At the PBE+D3(BJ) level, a neutral vacant Se site (site 4 of 5) in Pt3TeSe5 [Cm] (27-atom supercell) shows a mean radial displacement of the defect's first coordination shell (positive outward) of 0.062 Å and a max. displacement of host atoms of 0.199 Å.
At the PBEsol level, the (001) surface of rock-salt magnesium sulfide (thickness t = 12.9 Å) shows an electron affinity χ of 2.8 eV.
According to vdW-DF2, the (010) surface of NaLiY2Se4 (sodium lithium yttrium selenide) [C2/m] (thickness t = 6.1 Å) has a calculated direct band gap of 1.136 eV.
According to PBE, a (10-10) film of aluminum arsenide (approximately 14 Å thick) has an E_vac − E_VBM of 5.2 eV.
According to HSE03, the (010) surface of Y2ScInN4 (yttrium scandium indium nitride) [C2/m] (thickness t = 8.4 Å) has an electron affinity χ of 2.7 eV.
According to r²SCAN, intermetallic CoCu [R-3m] has a magnetization M of 0.9 μ_B/atom.
According to PBEsol, the (11-20) surface of Pb3SSe2 [P-3m1] (thickness t = 6.5 Å) has a vacuum work function of 4.2 eV.
At the PBEsol level, a Ga-on-Si substitution in 3C-silicon carbide [F-43m] (1 out of 16) shows a calculated maximum gap around the Fermi energy of 1.277 eV and a calculated highest occupied to lowest unoccupied eigenvalue gap of 0.000 eV. Experiment gives undoped SiC (β (cubic, 3C), F-43m) a band gap of 2.3 eV.
At the PBEsol level, a (11-20) film of intermetallic MgBi (approximately 9 Å thick) shows an a of 4.635 Å, a cell length b of 6.316 Å, a mean nearest-neighbour (NN) spacing of 3.004 Å and a vertical height h between the lowest and highest atoms of 6.780 Å.
At the LDA (VWN) level, the (111) surface of gold [Fm-3m] (thickness t = 21.6 Å) shows a calculated bandgap of 0.0 eV. Experimentally, bulk Au (Fm-3m) has a band gap of 0 eV (a metal, no gap).
At the r²SCAN level, Ru4GeP [P4mm] shows a V/N of 14 Å^3/atom.
At the HSE06@PBE level, the (110) surface of LiSi2N3 [Cmc21] (thickness t = 13.7 Å) shows an electron affinity χ of 1.4 eV.
At the BLYP level, the (010) surface of zirconium diphosphide [Pnma] (thickness t = 5.2 Å) shows a vacuum work function of 3.6 eV.
According to PBE, a neutral Ga vacancy in 2H-CuGaO2 [P63/mmc] (under -1% of biaxial strain in the (0001) plane, 32-atom cell, from the pure elements) has a formation energy of 6.5 eV.
At the PBEsol level, the (11-20) surface of Sn2Pb3Si3 (tin lead silicide) [P3m1] (thickness t = 6.6 Å) (remark: doubtful: it includes the strain energy of another functional's geometry) shows an E_surf of 0.2 J m⁻².
According to LDA, Mg2CdCuZn4O8 [Pm] has a calculated density of 5.380 g cm⁻³, a mean nearest-neighbour (NN) spacing of 1.953 Å, an a of 5.217 Å, a cell length b of 3.244 Å, a c lattice constant of 11.20 Å and a lattice parameter β (conventional cell) of 90.76 deg.
At the revPBE level, the (101) surface of Ta2Si [I4/mcm] (9.7 Å film) shows a calculated bandgap of 0.0 eV. In experiments on bulk Ta2Si (I4/mcm), the band gap is 0 eV (metallic, no gap).
At the HSE06 level, the (11-20) surface of NaCuCl2 (sodium copper chloride) [P3m1] (thickness t = 6.1 Å) shows a calculated direct band gap of 3.965 eV.
According to r²SCAN, the (11-20) surface of Y2Sc2Si3 (yttrium scandium silicide) [P-6m2] (thickness t = 4.7 Å) (remark: doubtful: it includes the strain energy of another functional's geometry) has an E_surf of 1.0 J m⁻².
At the PBEsol level, the (10-10) surface of MnCoS2 (manganese cobalt sulfide) [P-3m1] (thickness t = 11.3 Å) shows a vacuum work function of 5.1 eV.
According to PBEsol, InAl2P2As [Imm2] has an a of 4.000 Å, a cell length b of 12.04 Å and a c lattice constant of 5.663 Å.
At the PBEsol level, PdPtPb8 [C222] shows an average distance from Pd to its 8 nearest neighbors of 2.888 Å.
At the HSE06@PBE level, the (100) surface of Cd5S4Se [Imm2] (thickness t = 4.2 Å) shows a calculated direct band gap of 2.925 eV.
At the PBEsol level, a F-on-O substitution (4-fold site) in Sc3PO7 [R3m] (14.3% F substitution) shows an a of 8.352 Å, a c lattice constant of 7.453 Å, a mean shortest interatomic distance from the doping site of 1.708 Å and a volume change per atom of 5.049 %.